At the PBEsol level, SbTe4 (space group P4/mcc, tetragonal) (remark: doubtful) shows a DOS within ~0.2 eV of E_F of 0.371 states/eV per atom. According to PBE, Co3Rh3WTa (space group P-4m2, tetragonal) has a DOS within ~0.2 eV of E_F of 0.794 states/eV per atom, a spin polarization near the Fermi level of 10.06 % and a largest on-site spin moment of 0.275 μB. At the vdW-DF-C09 level, CuCo (space group R-3m, rhombohedral) shows a DOS within ~0.2 eV of E_F of 1.032 states/eV per atom, an average Fermi velocity of 3.268 10⁵ m/s, a spin polarization near the Fermi level of -64.02 % and a largest on-site spin moment of 1.445 μB. According to PBE, rhombohedral Sb ((0001)-plane biaxial strain: +1.2%) (remark: doubtful: the k-mesh, or the interpolation on it, may be too coarse) has a DOS within ~0.2 eV of E_F of 0.080 states/eV per atom. At the PBE level, TaBGe2 (space group R3m) shows a DOS within ~0.2 eV of E_F of 0.298 states/eV per atom and an average Fermi velocity of 7.398 10⁵ m/s. At the PW91 level, NbHf (space group Cmmm, orthorhombic) shows a DOS within ~0.2 eV of E_F of 1.657 states/eV per atom and an average Fermi velocity of 4.107 10⁵ m/s. At the PBE level, InTlAsBr (space group Fmmm, orthorhombic) (in the TlInAsI lattice) (remark: doubtful) shows a DOS within ~0.2 eV of E_F of 0.137 states/eV per atom. According to rev-vdW-DF2, Ga2SbBr (space group P-6m2, hexagonal) has a DOS within ~0.2 eV of E_F of 0.226 states/eV per atom. At the AM05 level, LaTiO2S (space group P4/mmm) (at 8 GPa) shows a DOS within ~0.2 eV of E_F of 0.348 states/eV per atom. At the LDA level, ReWTe4 (space group P-6m2, hexagonal) shows a DOS within ~0.2 eV of E_F of 0.597 states/eV per atom. According to PBE, SnCu2Ag (space group F-43m, cubic) has a DOS within ~0.2 eV of E_F of 0.222 states/eV per atom and an average Fermi velocity of 11.98 10⁵ m/s. According to AM05, ordered Hf0.5Ti0.5NbCN (space group P3m1, trigonal) (+2% strain along [11-20], no Poisson relaxation) has a DOS within ~0.2 eV of E_F of 0.221 states/eV per atom, a strain-induced change in total energy of 7.089 meV atom⁻¹ and a σ_uniaxial (tensile > 0) of 10.42 GPa. According to TPSS, MoHfN2 (space group P-6m2, hexagonal) has a DOS within ~0.2 eV of E_F of 0.619 states/eV per atom. According to PBEsol, NiCoFe2 (space group P4/mmm, tetragonal) (remark: doubtful) has a DOS within ~0.2 eV of E_F of 1.085 states/eV per atom and a spin polarization near the Fermi level of -38.75 %. At the r²SCAN level, CaMg5SnGeO2 (space group Amm2) shows a DOS within ~0.2 eV of E_F of 0.065 states/eV per atom. According to AM05, BiAl2Ni4Sb (space group Pm, monoclinic) (+1% axial strain in the [001] direction) has a DOS within ~0.2 eV of E_F of 0.490 states/eV per atom, a strain-induced change in total energy of 0.355 meV atom⁻¹ and a σ_uniaxial (tensile > 0) of 0.752 GPa. At the PBEsol level, AuS (space group P63mc, hexagonal) shows a DOS within ~0.2 eV of E_F of 0.675 states/eV per atom and an average Fermi velocity of 4.739 10⁵ m/s. At the PBEsol level, Sn2InAg (space group P-3m1, trigonal) shows a DOS within ~0.2 eV of E_F of 0.394 states/eV per atom and an average Fermi velocity of 8.932 10⁵ m/s. At the LDA level, Ga2BC2 (space group I4/mmm, tetragonal) shows a DOS within ~0.2 eV of E_F of 0.146 states/eV per atom. According to revPBE, NiNbSi (space group F-43m, cubic) (under 6 GPa) has a DOS within ~0.2 eV of E_F of 0.938 states/eV per atom and an average Fermi velocity of 3.131 10⁵ m/s. At the PBEsol level, MoZrN2 (space group P-6m2, hexagonal) ((0001)-plane biaxial strain: +1.5%) shows a DOS within ~0.2 eV of E_F of 0.266 states/eV per atom, an average Fermi velocity of 2.316 10⁵ m/s, a strain-induced change in total energy of 8.391 meV atom⁻¹ and an average in-plane normal stress (+ tensile, − compressive) of 8.548 GPa. At the PBEsol level, GaLuGe (space group P-6m2, hexagonal) shows a DOS within ~0.2 eV of E_F of 0.293 states/eV per atom and an average Fermi velocity of 6.471 10⁵ m/s. At the LDA level, MoTaS4 (space group P-6m2) (on the lattice of MoReS4) shows a DOS within ~0.2 eV of E_F of 0.395 states/eV per atom. According to PW91, CdSnSb2 (space group P3m1) (+2% uniaxial strain along [0001]) has a DOS within ~0.2 eV of E_F of 0.282 states/eV per atom. At the r²SCAN level, ordered Hf0.5Zr0.5Si0.5Ge0.5 (space group Pm, monoclinic) ((001)-plane biaxial strain: -1%) shows a DOS within ~0.2 eV of E_F of 0.288 states/eV per atom, a strain-induced change in total energy of 2.859 meV atom⁻¹ and an average in-plane normal stress (+ tensile, − compressive) of -2.603 GPa. At the LDA level, CoRuV2Si2 (space group R-3m, rhombohedral) ((0001)-plane biaxial strain: -1.5%) shows a DOS within ~0.2 eV of E_F of 0.910 states/eV per atom. At the PBE level, Al5Ag2Co (space group P-3m1, trigonal) (+0.8% axial strain in the [0001] direction) shows a DOS within ~0.2 eV of E_F of 0.438 states/eV per atom, a spin polarization near the Fermi level of -3.50 %, a largest on-site spin moment of 0.666 μB, a strain-induced change in total energy of 0.423 meV atom⁻¹ and a σ_uniaxial (tensile > 0) of 1.035 GPa. At the PBE level, PdNiSi2 (space group Pmc21) (+2% uniaxial strain along [001]) shows a DOS within ~0.2 eV of E_F of 0.291 states/eV per atom. At the PBEsol level, NbZrPb2O6 (space group Fm-3m, cubic) ([110], [001] shear strain component = +2.25%) shows a DOS within ~0.2 eV of E_F of 0.368 states/eV per atom. At the r2SCAN+D3(BJ)-ATM level, Cu3Ag3Sn2 (space group P4mm) (-4.5% biaxial strain in the (001) plane) shows a DOS within ~0.2 eV of E_F of 0.254 states/eV per atom. At the PBEsol level, MgBNi3 (space group Pm-3m) shows a DOS within ~0.2 eV of E_F of 0.761 states/eV per atom. At the PBE level, PtFe6Ge (space group P4/mmm, tetragonal) (-2.4% strain along [001], no Poisson relaxation) shows a DOS within ~0.2 eV of E_F of 0.745 states/eV per atom, a spin polarization near the Fermi level of -22.77 %, a largest on-site spin moment of 2.567 μB, a strain-induced change in total energy of 4.449 meV atom⁻¹ and a σ_uniaxial (tensile > 0) of -4.824 GPa.